Calculated properties

| crystal | space group | system | functional | remark | result |
|---|---|---|---|---|---|
| K3NbO2SeS | Cm | - | r2SCAN | - | Debye temperature derived from elastic moduli 198.2 K |
| monoclinic Sc2FeC2 | No. 12 | - | BEEF-vdW | - | density of states within about 0.4 eV of the Fermi energy 0.578 states/eV per atom; electron spin polarization in an energy window around E_F 5.78 %; maximum site-projected spin moment 0.679 μ_B |
| CoNiZnGe | F-43m | neutral Ge-on-Co antisite, 32-atom cell | r2SCAN+rVV10 | doubtful | total magnetic moment per cell 9.678 μ_B |
| tetragonal HfMoO4 | No. 141 | Bi_Mo defect, substituted fraction x = 1/4 | SOGGA | - | total magnetic moment per cell 5 μ_B; maximum site-projected spin moment 1.501 μ_B |
| tetragonal Co2CuAl4 | No. 139 | - | r2SCAN | - | unit-cell parameter a 2.764 angstrom; c lattice constant 24.28 angstrom; density 5.181 g/cc; average nearest-neighbour interatomic distance 2.510 angstrom; smallest interatomic separation 2.398 angstrom |
| orthorhombic ordered Ga0.4Al0.6P0.6Sb0.4 | No. 44 | - | r2SCAN+SOC | doubtful | average electron effective mass 0.38 m_e |
| Gd4MnFe3Si4 | I-42m | - | PBEsol | - | density 7.614 g/cc; average nearest-neighbour interatomic distance 2.501 angstrom; unit-cell parameter a 5.666 angstrom; c lattice constant 13.10 angstrom; mean bond length at the Mn site for 4-fold coordination 2.335 angstrom; mean bond length at the Fe site for 4-fold coordination 2.315 angstrom |
| monoclinic Ba3LiZn2Cd3Ga6 | No. 5 | - | PET-OMAD-S (machine-learned potential) | - | Voigt–Reuss–Hill shear modulus 21.36 GPa; E_Hill 54.71 GPa; highest Gamma-point phonon wavenumber of the calculated cell 322.5 1/cm; formation energy referenced to the Imm2 phases of BaZnCdGa2 and BaLiCdGa2 -0.747 meV/atom; polycrystalline Poisson's ratio ν (Hill average) 0.281; longitudinal sound speed in the polycrystalline material 3.342 km/s |
| tetragonal TiRhPtZn | No. 119 | - | PBEsol | - | bulk modulus 217 GPa |
| monoclinic ordered Sn0.5Ge0.5Te | No. 6 | Pb_Ge defect (site 2 of 2), substituted fraction x = 1/8 | r2SCAN | - | unit-cell parameter a 4.560 angstrom; lattice parameter b 4.365 angstrom; c lattice constant 12.64 angstrom; average distance from the dopant site to its 6 nearest neighbors 3.262 angstrom; atomic volume change ΔΩ/Ω_0 1.350 % |
| BaInBi | P3m1 | - | PBEsol | - | average volume per atom 36.1 Å³ per atom |
| tetragonal ScFe4As2 | No. 136 | (1 0 0)-oriented surface, 3.5 Å thin film | LDA | doubtful: it includes the strain energy of another functional's geometry | surface energy 2.08 J/m² |